Computed values

[HSE06+D3] Mo2SSe2Te (space group Cm), sheet, 1 layer: energy of cleavage = 0.4 J/m2
[PET-MAD-S 1.6 (machine-learned potential)] orthorhombic Cd2SnSiP4 (space group Ama2): ΘD (elastic) = 308.0 K